Calculated properties

When CdPbSSe (R3m) is calculated with PET-OMAD-S (machine-learned potential), the isotropic shear modulus μ (Hill approximation) is 24.56 GPa, the Hill-averaged Young's modulus is 65.16 GPa, the elastic stiffness coefficient c11 is 92.23 GPa, the elastic stiffness coefficient c12 is 47.82 GPa, the elastic stiffness coefficient c13 is 47.98 GPa and the elastic stiffness coefficient c33 is 91.30 GPa.
When half-Heusler FeVSb is calculated with DFT (r2SCAN), the average distance from the V site to its 4 nearest neighbors is 2.491 Å.
When PbTiSrBaO6 (Pmm2) (+2.4% (001) biaxial strain, out-of-plane dimension fixed) is calculated with HSEsol, the calculated Eg (direct) is 2.636 eV.
We ran DFT (PBE) on ReCd2C2 (Imm2) and found that its volume per atom is 19 Å³ per atom.
We ran DFT (PBE) on a free-standing 2D crystal of Ge2SSe (remark: doubtful: it relaxed to a cell whose proportions differ from the given one's by over 8%) and found that its calculated Eg (direct) is 1.459 eV.
We ran vdW-DF-cx on NiSi (P4/mmm) and found that its D(E) averaged from about 0.4 eV below to about 0.4 eV above EF is 0.344 states/eV per atom.
When WS2 (P63/mmc) at ambient pressure is measured, the smallest direct gap is 2.0 eV (300 K, A exciton transition energy, exciton binding not added). When WS2 (P6_3/mmc) (at a pressure of 1 GPa) is calculated with DFT (PBE), the calculated Eg (direct) is 1.849 eV.
We ran GW (G0W0 from PBE) on SnHgS2 (R3m) and found that its calculated Eg (direct) is 1.407 eV.